First-principles data

crystal & system & functional & remark & E$_{form}$, charge state -2 [eV] \\
\hline
O_i in a-In-Ga-Zn-O (In:Ga:Zn = 1:1:4) & at a site where it rests at charge 0 as a peroxide ion, with O bonded to Zn at 2.00 Å, In at 2.23 Å, and O bonded to Zn at 1.97 Å, Zn at 1.98 Å, Fermi level at the conduction band minimum, against ½O2 & r²SCAN & a learned potential made the glass; not checked against measurements, and a related check on crystals missed; one site in one model; includes a lasting rearrangement of the glass & -1.07 \\